Calculated properties

PET-OMat-S (machine-learned potential) gives Ag3Zn (C2/m) a bulk modulus K of 88 GPa. GFN1-xTB (tight binding) predicts that ordered AlAs0.875Sb0.125 (C2) has a bulk modulus K of 68 GPa. PBEsol gives CdMg2ZnO4 (Amm2) a bulk modulus K of 112 GPa. PBE predicts that potassium sulfide (K2S) (Fm-3m) has a bulk modulus K of 18 GPa. PBEsol gives ordered InP0.5Sb0.5 (P3m1) a bulk modulus K of 51 GPa. PBEsol predicts that Sn3PbSe4 (Pm-3m) has a bulk modulus K of 57 GPa. PBE predicts that Al3Co (Pm-3m) has a bulk modulus K of 127 GPa. PBE gives cadmium selenide (CdSe) (Fm-3m) a bulk modulus K of 61 GPa. In experiments on CdSe (Fm-3m), the bulk modulus is 74 GPa (6-coordinate, high-pressure phase). SevenNet-l3i5 (machine-learned potential) gives Cr2AlAs (P21) a bulk modulus K of 152 GPa. PBEsol gives Ba2Bi2O2Se3 (C2/m) a bulk modulus K of 42 GPa. r2SCAN gives CaSn3Se3S (Pm-3m) a bulk modulus K of 54 GPa. r2SCAN gives ordered K0.5Na0.5 (Pm-3m) a bulk modulus K of 5 GPa. MACE-MPA-0 (machine-learned potential) gives AlIn2GaO6 (R3) a bulk modulus K of 180 GPa. PET-OMat-S (machine-learned potential) gives WCrSi4 (Cmmm) a bulk modulus K of 207 GPa. PET-OMAD-S (machine-learned potential) predicts that YScCu2 (P4/mmm) has a bulk modulus K of 81 GPa. SevenNet-l3i5 (machine-learned potential) gives ordered In0.5Ga1.5O3 (R3) a bulk modulus K of 181 GPa. PET-OMat-S+D3(BJ) (machine-learned potential) predicts that ordered In0.75Ga0.25Se0.5S0.5 (P3m1) has a bulk modulus K of 30 GPa. SevenNet-l3i5 (machine-learned potential) predicts that PtNiAl3 (P3m1) has a bulk modulus K of 153 GPa. PET-OMAD-S (machine-learned potential) predicts that PbCdTe2 (Pmn21) (remark: doubtful: it relaxed to a cell whose proportions differ from the given one's by over 8%) has a bulk modulus K of 26 GPa. SevenNet-l3i5 (machine-learned potential) gives YLuV2O8 (I-4) a bulk modulus K of 149 GPa. MACE-MPA-0 (machine-learned potential) gives ScIn3O6 (R3) a bulk modulus K of 156 GPa. PET-OMAD-S (machine-learned potential) predicts that MgAl4 (C2/m) has a bulk modulus K of 71 GPa. PBE gives germanium arsenide (GeAs) (P4/mmm) a bulk modulus K of 74 GPa. PBEsol predicts that Mg2SnS3 (Immm) has a bulk modulus K of 70 GPa. PET-MAD-S 1.6 (machine-learned potential) predicts that Pb8SSe3Te4 (C2/m) has a bulk modulus K of 44 GPa. MACE-MPA-0 (machine-learned potential) gives IrPd3 (P21/m) a bulk modulus K of 198 GPa. PET-OMat-S (machine-learned potential) gives ordered Sn0.25Ge0.75Se0.5Te0.5 (Cm) a bulk modulus K of 31 GPa. MACE-MPA-0 (machine-learned potential) gives Co3IrGa12 (Amm2) a bulk modulus K of 102 GPa. MACE-MPA-0 (machine-learned potential) predicts that ordered K2Zn0.5Cd1.5O3 (P1) has a bulk modulus K of 49 GPa. PBE gives B2 ScRu (Pm-3m) a bulk modulus K of 144 GPa. PET-OMAD-S (machine-learned potential) gives Sc2ZnS4 (Fd-3m) a bulk modulus K of 79 GPa. MACE-MPA-0 (machine-learned potential) predicts that ordered AlSb0.75As0.25 (P-43m) has a bulk modulus K of 56 GPa.